Simulation summary

Task: estimate the rev-vdW-DF2 result for AlI3 adsorbed on (111)-oriented, Al/Sc-terminated Al3Sc after prior adsorption of 7.7 Br atoms per nm² (1.16 nm² surface supercell) (remark: this method missed its lab check on clean surfaces).
Answer: adsorption energy (negative if bound) -0.68 eV

Task: estimate the rev-vdW-DF2 result for CH3OH adsorbed on Ru(0001) precovered with 1.9 (MeCp) per nm² (1.59 nm² cell) (remark: this method missed its lab check on clean surfaces).
Answer: adsorption energy (negative if bound) -0.58 eV

Q: What does optB88-vdW//rev-vdW-DF2 give for cyclo[C(CH2CH3)(SiI3)CHCHCHCH] adsorbed on Ni/Si-terminated NiSi(010) (axes b < a < c) (remark: the same calculation in rev-vdW-DF2 missed its lab check)?
A: The adsorption energy (negative if bound) is -2.17 eV and the formation energy (against CH4(g), SiH4(g), HI(g) and H2(g)) is 2.73 eV.

Task: estimate the optB88-vdW//rev-vdW-DF2 result for SiF4 adsorbed on Ru/Si-terminated CsCl-type RuSi(110) precovered with 14.4 Si per nm² (0.97 nm² cell) (remark: the same calculation in rev-vdW-DF2 missed its lab check on clean surfaces).
Answer: adsorption energy (negative if bound) -0.30 eV and change in adsorption energy from the clean surface (positive if weaker) -0.02 eV

Task: estimate the r2SCAN+rVV10 result for NiCp2 adsorbed on TiN(111), with a full layer of NH in the places of the next N (molecular adsorption, coverage 1.08 nm⁻²) (remark: not checked against measurements; an idealized termination).
Answer: adsorption energy (negative if bound) -0.60 eV

Task: estimate the ωB97M-V//r2SCAN+rVV10 result for ZnEt2 adsorbed on amorphous Ta2O5 with 4.7 OH per nm² (molecular adsorption, coverage 0.79 nm⁻²) (remark: not checked against measurements; one small patch, and a learned potential made the glass; the surface is metastable, as it has a lower form).
Answer: adsorption energy (negative if bound) -1.00 eV

Task: estimate the r2SCAN+rVV10//rev-vdW-DF2 result for Ni(CO)4 adsorbed on Ni-terminated δ-Ni2Si(100) (axes b < a < c) precovered with 3.8 CO per nm² (1.05 nm² cell) (remark: the same calculation in rev-vdW-DF2 missed its lab check on clean surfaces; the layer rearranges into a higher form than its reference, and a lower one may exist; it may split as it lands).
Answer: adsorption energy (negative if bound) -1.85 eV

Q: What does RPBE//rev-vdW-DF2 give for RhF6 adsorbed on Rh(111) precovered with 11.9 Al per nm² (1.01 nm² cell) (remark: the same calculation in rev-vdW-DF2 missed its lab check on clean surfaces; it may split as it lands; the search may have missed a lower arrangement of the layer)?
A: The adsorption energy (negative if bound) is -7.56 eV and the change in adsorption energy from the clean surface (positive if weaker) is -4.50 eV.

Q: What does RPBE-D3//r2SCAN+rVV10 give for SiH2I2 at the clean hexagonal La2O3(0001) surface (molecular adsorption, coverage 0.83 nm⁻²) (remark: not checked against measurements; at best metastable, as a reacted form is lower in r2SCAN+rVV10)?
A: The adsorption energy (negative if bound) is -1.01 eV.

Q: What does r2SCAN+rVV10//rev-vdW-DF2 give for MoH2Cp2 adsorbed on Mo(110) precovered with 6.8 O per nm² (1.75 nm² cell) (remark: the same calculation in rev-vdW-DF2 missed its lab check on clean surfaces; an adsorbate's ring lies on the surface, and has nearly left its metal)?
A: The adsorption energy (negative if bound) is -4.38 eV.

Task: estimate the r2SCAN+rVV10//rev-vdW-DF2 result for CH3 on Si-terminated tetragonal MoSi2(112) in the presence of preadsorbed oxygen (12.1 × 10¹⁴ atoms/cm²) (1.24 nm² surface supercell) (remark: the same calculation in rev-vdW-DF2 missed its lab check on clean surfaces; the surface itself rearranges; the layer rearranges into a higher form than its reference, and a lower one may exist; the layer has a lower arrangement that the search missed; may include a further rebuilding of the surface).
Answer: adsorption energy (negative if bound) -3.28 eV and change in adsorption energy from the clean surface (positive if weaker) -0.48 eV

Q: What does HSE06-D3//r2SCAN+rVV10 give for PH3 on chlorinated α-Al2O3(0001) (5.1 nm⁻² terminal Cl, 5.1 nm⁻² bridging OH) (molecular adsorption, coverage 0.73 nm⁻²) (remark: not checked against measurements)?
A: The adsorption energy (negative if bound) is -0.51 eV.